Computed values

crystal; space group; system; theory; remark; interatomic distance of the most elongated Ce-O neighbor pair at 21% applied shear strain [Å]; interatomic distance of the most elongated Ce-O neighbor pair at 24.5% applied shear strain [Å]; interatomic distance of the most elongated Ce-O neighbor pair at 28% applied shear strain [Å]; interatomic distance of the most elongated Ce-O neighbor pair at 31.5% applied shear strain [Å]; interatomic distance of the most elongated Ce-O neighbor pair at 35% applied shear strain [Å]
cerium(IV) oxide; Fm-3m, No. 225; fluorite phase, (111)[11-2] shear deformation with the remaining strain components free to relax; r²SCAN; past the first instability in r2SCAN; 2.605; 2.659; 2.732; 2.838; 3.019